Simulation summary

Crystal  Space group  Case  Functional  Remark  E_f [eV]
In2PAs  P-4m2, No. 115  neutral P antisite on the In site, 32-site supercell, all Δμ = 0 relative to the elemental phases  PBE  -  2.01
IrO2  P42/mnm, No. 136  neutral interstitial O, 24-atom simulation cell, Ir-rich chemical potentials  r2SCAN  -  4.96
BiSrBaCl  P4/mmm, No. 123  neutral interstitial H, 32-site supercell, all Δμ = 0 relative to the elemental phases  PBE+D3(BJ)  doubtful: it includes the strain energy of another functional's geometry  -0.34
Sn3HfS8  R-3m, No. 166  neutral Sn antisite on the S site (next to 3 Sn), 24-site supercell, all Δμ = 0 relative to the elemental phases  r2SCAN  -  1.30
Zn7MgO8  Pm, No. 6  neutral O vacancy (site 3 of 8), 32-site supercell, all Δμ = 0 relative to the elemental phases  PBE  -  3.77
SnSiO4  Cmmm, No. 65  neutral Sn antisite on the Si site, biaxial ε_∥ = +1% on (001) ≡ {001}_tet, 24 atoms/cell, μ_i from the pure elements  MACE-MPA-0 (machine-learned potential)  -  3.17
GeBiSbTe4  R3m, No. 160  neutral Te antisite on the Bi site, 28-site supercell, all Δμ = 0 relative to the elemental phases  PET-MAD-S 1.6 (machine-learned potential)  doubtful: it includes the strain energy of another functional's geometry  1.22
TiZrS4  P-3m1, No. 164  neutral Zr vacancy, 24-site supercell, all Δμ = 0 relative to the elemental phases  PET-OMat-S+D3(BJ) (machine-learned potential)  -  8.90
Al3CuAg2  P3m1, No. 156  neutral Cu antisite on the Al site (next to 3 Ag and 9 Al), 24-site supercell, all Δμ = 0 relative to the elemental phases  PET-OMAD-S (machine-learned potential)  -  -0.08
Nb2CN  P3m1, No. 156  neutral interstitial H, 36-site supercell, all Δμ = 0 relative to the elemental phases  r²SCAN+rVV10  doubtful: it includes the strain energy of another functional's geometry  -0.57
W3Ge2Si4  Fmm2, No. 42  neutral W vacancy (next to 2 Ge and 8 Si), 27-site supercell, all Δμ = 0 relative to the elemental phases  vdW-DF  doubtful: it includes the strain energy of another functional's geometry  2.22
demicheleite-(Cl) (BiSCl)  -  neutral S antisite on the Cl site, 24-site supercell, all Δμ = 0 relative to the elemental phases  PBE+D3(BJ)  -  2.26